Calculated properties

| Formula | Symmetry | Case | Method | Remark | Result | expt. |
|---|---|---|---|---|---|---|
| ordered Hf0.4Zr0.6S1.4Se0.6 | - | ultrathin sheet | TASK | - | CBM depth below vacuum 4.8 eV | - |
| In1 Sb1 Sn1 (11-20) surface | P3m1 | 4.3-Å-thick slab | LDA | - | work function 4.4 eV | - |
| Ta2Si (ditantalum silicide) | Pnma | - | HSE06 | - | calculated E_gap 0.0 eV | Ta2Si (I4/mcm): band gap = 0 eV (metallic, no gap) |
| Au1 Cu1 Sn2 | P3m1 | Sb at the Sn position (Sb_Sn) (site 1 of 8), substitution level 1/24 | MACE-MPA-0 (machine-learned potential) | - | energy of substitution 0.1 eV | - |
| RbCo3O6 | - | (010) film, about 13 Å thick (on the ordered crystal's own axes), with Ir for the outermost Co | PBEsol+U | - | maximum local spin moment 3.175 μB | - |
| Fe3 Ni5 Pt2 | P4/mmm | - | SevenNet-0 (machine-learned potential) | - | volume per atom 12 Å^3/atom | - |
| Pd8AuIn2 | Immm | - | PBEsol | - | formation enthalpy -0.3 eV atom⁻¹ | - |
| Ga3 La1 Zn1 (001) surface | P21/m | 22.8-Å-thick slab | PBEsol | - | surface energy σ 1.0 J/m^2 | - |
| Hf1 Ni1 Si2 | P4/nmm | Au at the Ni position (Au_Ni), substitution level 1/8 | HSE06 | doubtful: it includes the strain energy of another functional's geometry | energy of substitution 1.6 eV | - |
| α-cristobalite BeF2 | P41212 | (001) surface, 8.3 Å film | TPSS | doubtful: it includes the strain energy of another functional's geometry | surface energy σ 0.7 J/m^2 | - |
| C1 N2 Nb2 W1 | P-6m2 | F at the N position (F_N), substitution level 1/8 | PET-MAD-S 1.6 (machine-learned potential) | - | energy of substitution 0.9 eV | - |
| Ca1 F6 Ga1 Li1 (11-20) surface | P312 | 10.2-Å-thick slab | PBEsol+D3(BJ) | - | ionization potential 8.5 eV | - |
| InAl2As3 | Pmn21 | (010) surface, 12.4 Å film | HISS | - | calculated E_gap 1.9 eV | - |
| Ge1 Pb2 Se4 | Ama2 | - | r²SCAN | - | mh* (harmonic average over directions) 0.662 mₑ | - |
| B2 Mg1 S4 | I4/m | neutral vacant Mg site (Vac_Mg), supercell size: 56 atoms, reference: pure elements | r2SCAN+D3(BJ)-ATM | - | formation enthalpy 4.8 eV | - |
| O5 Se2 Tl2 | P1 | neutral vacant O site (Vac_O) (site 2 of 5), supercell size: 27 atoms, reference: pure elements | PBEsol | - | formation enthalpy 1.9 eV | - |
| Mo1 Pt5 | P-62m | neutral vacant Pt site (Vac_Pt) (next to 2 Mo and 10 Pt), Pt-rich case, periodic cell with 36 atoms | r2SCAN+SOC | doubtful: it includes the strain energy of another functional's geometry | formation enthalpy 0.9 eV | - |
| In1 Mn1 S3 Ti1 | Cmcm | neutral antisite In on the Ti sublattice (In_Ti), 36 atoms/cell | HSE06 | not the ground state; doubtful | net spin magnetization integrated over the cell 22.34 μB; maximum local spin moment 4.001 μB | - |
| Pt3 Ti2 Zn2 (0001) surface | R-3m | 6.6-Å-thick slab | HSE06 | - | N(E) within ~0.2 eV of EF 0.441 states/eV per atom | - |
| CaPbO3 (calcium metaplumbate) | Pnma | (100) face, 8.9-Å-thick slab | r2SCAN+rVV10 | - | surface energy σ 1.3 J/m^2 | - |
| O7 Sr1 Ti3 | P21/m | - | PBEsol | - | conduction-band effective mass 1.59 mₑ | - |
| N2 Sc2 Zr1 (11-20) surface | R-3m | 8.0-Å-thick slab | HSEsol | - | N(E) within ~0.2 eV of EF 0.530 states/eV per atom | - |
| Ge1 Si5 V1 W2 (110) surface | I4mm | 6.8-Å-thick slab | PBEsol | - | work function 4.3 eV | - |
| C2 Ga2 Mn1 V3 | P3m1 | neutral vacant C site (Va_C) (next to 6 V), supercell size: 32 atoms, reference: pure elements | r2SCAN+rVV10 | doubtful: it includes the strain energy of another functional's geometry | formation enthalpy 2.9 eV | - |
| Cu1 Ni8 (110) surface | I4/mmm | 10.4-Å-thick slab | r²SCAN | - | net spin moment 0.6 μB per atom | - |
| TiV2C2 | Immm | N substituting for C, 7.14% N | r2SCAN-L | - | N(E) within ~0.4 eV of EF 0.446 states/eV per atom | - |
| Ca1 Cu2 Si1 (10-10) surface | P63/mmc | 3.5-Å-thick slab | HSE06 | doubtful: it includes the strain energy of another functional's geometry | surface energy σ 1.3 J/m^2 | - |
| Ba2 Cd1 F2 Se2 | P-4m2 | S at the F position (S_F) (site 1 of 2), substitution level 1/8 | mBEEF | - | net spin magnetization integrated over the cell 0.999 μB; maximum local spin moment 0.249 μB | - |
| ordered Ba0.5Ca0.5AuAs (11-20) surface | P-3m1 | 8.9-Å-thick slab | MS1 | - | work function 3.2 eV | - |
| Pt4 Zr3 | R-3 | Al at the Pt position (Al_Pt) (site 1 of 3), substitution level 1/16 | TM | - | N(E) within ~0.4 eV of EF 0.639 states/eV per atom | - |
| GeP (germanium monophosphide) | R-3m | ultrathin sheet, 1 ML | optB86b-vdW | - | ionization potential 5.9 eV | - |
| elpasolite cesium sodium lanthanum chloride | - | K at the Na position (K_Na), substitution level 1/4 | r²SCAN | - | unit-cell parameter a 11.11 angstrom; ⟨d⟩ from the doped site to its 6 NNs 2.848 angstrom; per-atom volume change ΔV/V0 3.680 % | - |